compound & space group & case & theory & remark & highest Γ-point phonon frequency [1/cm] \\
\hline
Ti2VPt & P4/mmm & - & HSE06 & without LO-TO splitting & 319 \\
Pb3Sn2SeTe4 & I4mm & - & r2SCAN & without LO-TO splitting & 140 \\
MnHfH6 & R-3m & - & r2SCAN & without LO-TO splitting & 1972 \\
PbSi7C2Ge6 & Imm2 & +1.6% strain along [001], no Poisson relaxation & MACE-MPA-0 (machine-learned potential) & without LO-TO splitting & 465 \\
SrCr2F6 & P-31m & - & PET-OMat-S (machine-learned potential) & without LO-TO splitting & 405 \\
Li2AgBiBr6 & R3 & biaxial ε_∥ = +1%, (0001) plane & r2SCAN & without LO-TO splitting & 220 \\
MgCdZn3O5 & Imm2 & - & PET-MAD-S 1.6 (machine-learned potential) & without LO-TO splitting & 599 \\
MgPt2Ni & Cmmm & shear strain of +4.5% between the [010] and [100] directions & MACE-MPA-0 (machine-learned potential) & without LO-TO splitting & 321 \\